| Formula | Symmetry | Case | Functional | Result |
|---|---|---|---|---|
| La2Pd3NiGa2 | P3m1, No. 156 | Sr_La (14-fold site), 1 in 8 | r2SCAN+rVV10+SOC | density of states within about 0.4 eV of the Fermi energy 0.553 states/eV per atom |
| CoAl5 | P-3m1, No. 164 | (11-20) slab, 8.4 Å film | LDA | DOS spin polarization near EF -22.91 %; largest atomic spin magnetic moment 0.697 μB |